| Compound | Symmetry | System | Functional | Remark | Result | experiment |
|---|---|---|---|---|---|---|
| TaWO4 | Pmn2_1 | - | DFT-PBE | - | calculated density 10.16 g cm⁻³; mean nearest-neighbor separation 2.001 Å; lattice parameter a 2.795 Å; b 10.01 Å; c-axis lattice parameter 5.005 Å; average distance from the Ta site to its 6 nearest neighbors 2.058 Å | - |
| Tl2ClI | Amm2 | - | rev-vdW-DF2 | - | calculated density 6.681 g cm⁻³; mean nearest-neighbor separation 3.141 Å; lattice parameter a 5.031 Å; b 4.516 Å; c-axis lattice parameter 12.49 Å; average distance from the Tl site to the atoms in its nearest-neighbour shell 3.497 Å | - |
| Ge2BiTaO6 | Amm2 | - | DFT-PBEsol | - | calculated density 6.915 g cm⁻³; mean nearest-neighbor separation 1.922 Å; lattice parameter a 7.933 Å; b 6.668 Å; c-axis lattice parameter 5.730 Å; average distance from the Ge site to its 3 nearest neighbors 1.961 Å | - |
| Tl4AgScH8 | Cmmm | - | DFT-PBE | - | calculated density 6.679 g cm⁻³; mean nearest-neighbor separation 2.082 Å; lattice parameter a 7.309 Å; b 8.456 Å; c-axis lattice parameter 7.871 Å; average distance from the Sc site to its 4 nearest neighbors 1.982 Å | - |
| InPbTe | R-3m | - | rev-vdW-DF2 | - | calculated density 6.495 g cm⁻³; mean nearest-neighbor separation 2.925 Å; lattice parameter a 4.541 Å; c-axis lattice parameter 38.62 Å; average distance from the In site to its 4 nearest neighbors 2.925 Å | - |
| MnPtFe6 | P4/mmm | - | DFT-PBEsol | doubtful | calculated density 10.79 g cm⁻³; mean nearest-neighbor separation 2.462 Å; lattice parameter a 3.549 Å; c-axis lattice parameter 7.148 Å; average distance from the Fe site to its 12 nearest neighbors 2.516 Å | - |
| GeReS2Se2 | P3m1 | - | rev-vdW-DF2 | - | calculated density 6.584 g cm⁻³; mean nearest-neighbor separation 2.464 Å; lattice parameter a 3.473 Å; c-axis lattice parameter 11.61 Å; average distance from the Ge site to its 6 nearest neighbors 2.489 Å | - |
| Pb2HfNbO6 | Fm-3m | - | DFT-PBEsol | - | calculated density 9.605 g cm⁻³; mean nearest-neighbor separation 2.187 Å; lattice parameter a 8.146 Å; average distance from the Nb site to its 6 nearest neighbors 2.006 Å | - |
| B2NP | P-6m2 | - | rev-vdW-DF2 | - | calculated density 2.237 g cm⁻³; mean nearest-neighbor separation 1.687 Å; lattice parameter a 2.922 Å; c-axis lattice parameter 6.684 Å; average distance from the P site to its 3 nearest neighbors 1.687 Å | - |
| GdN | Fm-3m | +1% biaxial strain in the (110) plane | DFT-PBE | - | calculated density 9.051 g cm⁻³; mean nearest-neighbor separation 2.498 Å; minimum first-shell distance around Gd 2.498 Å; longest Gd bond length in the first coordination shell 2.517 Å; relative change in the (110) interplanar spacing -0.520 % | unstrained GdN (cubic, Fm-3m): density 9.1 g/cm³ (298 K) |
| NiSbS | P2_13 | +2.4% biaxial strain in the (001) plane | DFT-PBEsol | - | calculated density 6.792 g cm⁻³; mean nearest-neighbor separation 2.392 Å; minimum first-shell distance around S 2.320 Å; longest S bond length in the first coordination shell 2.567 Å; relative change in the (001) interplanar spacing -1.454 % | unstrained NiSbS (ullmannite, P213): density 6.65 g/cm³ (specific gravity of mineral) |
| fcc In | - | - | DFT-PBE | - | calculated density 6.947 g cm⁻³; mean nearest-neighbor separation 3.386 Å; lattice parameter a 4.788 Å; average distance from the In site to its 12 nearest neighbors 3.386 Å | In (distorted ccp, I4/mmm): density 7.31 g/cm³ |
| Pb2Ag2CTe | P-6m2 | - | DFT-PBEsol | - | calculated density 9.221 g cm⁻³; mean nearest-neighbor separation 2.689 Å; lattice parameter a 4.371 Å; c-axis lattice parameter 8.377 Å; average distance from the Pb site to its 13 nearest neighbors 3.298 Å | - |
| YPd2Sb2 | P4/nmm | - | DFT-r2SCAN | - | calculated density 8.201 g cm⁻³; mean nearest-neighbor separation 2.757 Å; lattice parameter a 4.434 Å; c-axis lattice parameter 11.23 Å; average distance from the Y site to its 18 nearest neighbors 3.570 Å | - |
| Li2RhGaO4 | P-3m1 | - | DFT-PBEsol | - | calculated density 4.623 g cm⁻³; mean nearest-neighbor separation 1.830 Å; lattice parameter a 3.061 Å; c-axis lattice parameter 11.09 Å; average distance from the Ga site to its 6 nearest neighbors 2.034 Å | - |
| AgAlHf2O6 | P4/mmm | - | DFT-PBE | - | calculated density 7.327 g cm⁻³; mean nearest-neighbor separation 2.172 Å; lattice parameter a 4.032 Å; c-axis lattice parameter 8.195 Å; average distance from the Hf site to its 6 nearest neighbors 2.054 Å | - |
| MoW2 | I4/mmm | - | DFT-PBEsol | - | calculated density 16.49 g cm⁻³; mean nearest-neighbor separation 2.724 Å; lattice parameter a 3.145 Å; c-axis lattice parameter 9.439 Å; average distance from the Mo site to its 8 nearest neighbors 2.724 Å | - |
| AuAlN2 | R3m | - | DFT-PBE | - | calculated density 8.261 g cm⁻³; mean nearest-neighbor separation 1.965 Å; lattice parameter a 3.206 Å; c-axis lattice parameter 17.07 Å; average distance from the Au site to its 4 nearest neighbors 2.159 Å | - |
| IrCo3 | Pm-3m | - | DFT-PBEsol | doubtful | calculated density 13.44 g cm⁻³; mean nearest-neighbor separation 2.526 Å; average distance from the Ir site to its 12 nearest neighbors 2.526 Å | - |
| NbMo3SSe7 | P3m1 | - | PBE+D3(BJ) | - | calculated density 6.799 g cm⁻³; mean nearest-neighbor separation 2.522 Å; lattice parameter a 3.294 Å; c-axis lattice parameter 25.11 Å; average distance from the Nb site to its 6 nearest neighbors 2.568 Å | - |
| SiSSe | P3m1 | - | PBE+D3(BJ) | - | calculated density 3.984 g cm⁻³; mean nearest-neighbor separation 2.375 Å; lattice parameter a 3.376 Å; c-axis lattice parameter 5.875 Å; average distance from the Si site to its 6 nearest neighbors 2.389 Å | SiSSe (phase not stated): density 2.67 g/cm³ (orthorhombic, shock-synthesised, X-ray density) |
| K2NaScF6 | P4/mmm | P4/mmm order with 33% unlike pairs | DFT-PBE | - | calculated density 2.640 g cm⁻³; mean nearest-neighbor separation 2.191 Å | - |
| Hf6GaPb | Pm-3 | - | DFT-PBE | - | calculated density 12.98 g cm⁻³; mean nearest-neighbor separation 2.837 Å; lattice parameter a 5.565 Å; average distance from the Hf site to its 14 nearest neighbors 3.234 Å | - |
| WSSe | R3m | - | PBE+D3(BJ) | - | calculated density 8.799 g cm⁻³; mean nearest-neighbor separation 2.452 Å; lattice parameter a 3.219 Å; c-axis lattice parameter 18.61 Å; average distance from the W site to its 6 nearest neighbors 2.472 Å | - |
| ReO3-type WO3 | - | +0.8% biaxial strain in the (001) plane | DFT-r2SCAN | - | calculated density 6.871 g cm⁻³; mean nearest-neighbor separation 1.910 Å; minimum first-shell distance around W 1.901 Å; longest W bond length in the first coordination shell 1.919 Å; relative change in the (001) interplanar spacing -0.125 % | unstrained WO3 (P21/c): density 7.16 g/cm³ |
| MnS | P6_3/mmc | - | DFT-PBE | - | calculated density 4.478 g cm⁻³; mean nearest-neighbor separation 2.527 Å; lattice parameter a 3.544 Å; c-axis lattice parameter 5.931 Å; average distance from the S site to its 6 nearest neighbors 2.527 Å | MnS (Fm-3m): density 4 g/cm³ |
| Ga3NAs2 | I-4m2 | - | DFT-PBEsol | - | calculated density 5.631 g cm⁻³; mean nearest-neighbor separation 2.243 Å; lattice parameter a 3.749 Å; c-axis lattice parameter 15.65 Å; average distance from the Ga site to the atoms in its nearest-neighbour shell 2.243 Å | - |
| MoReTe4 | P-3m1 | - | rev-vdW-DF2 | - | calculated density 8.603 g cm⁻³; mean nearest-neighbor separation 2.718 Å; lattice parameter a 3.586 Å; c-axis lattice parameter 27.47 Å; average distance from the Te site to its 3 nearest neighbors 2.719 Å | - |
| PbSnP2 | R3m | - | PBE+D3(BJ) | - | calculated density 5.279 g cm⁻³; mean nearest-neighbor separation 2.561 Å; lattice parameter a 4.019 Å; c-axis lattice parameter 26.16 Å; average distance from the P site to the atoms in its nearest-neighbour shell 2.614 Å | - |
| TiS2 | Fm-3m | at 4 GPa | DFT-PBEsol | - | calculated density 3.717 g cm⁻³; mean nearest-neighbor separation 2.533 Å; shortest distance between titanium and a neighbouring atom 2.533 Å | TiS2 (P-3m1) at ambient pressure: density 3.28 g/cm³ |
| Heusler LuCu2In | Fm-3m | - | DFT-PBEsol | - | calculated density 10.34 g cm⁻³; mean nearest-neighbor separation 2.791 Å; lattice parameter a 6.446 Å; average distance from the Cu site to its 8 nearest neighbors 2.791 Å | a = 6.509 Å (MnCu2Al type) |
| rock-salt CdSe | - | started as Pmmn | PBE+D3(BJ) | - | calculated density 7.012 g cm⁻³; mean nearest-neighbor separation 2.830 Å; lattice parameter a 5.660 Å; shortest distance between cadmium and a neighbouring atom 2.830 Å | CdSe (cadmoselite, wurtzite type, P63mc): density 5.66 g/cm³ (X-ray density) |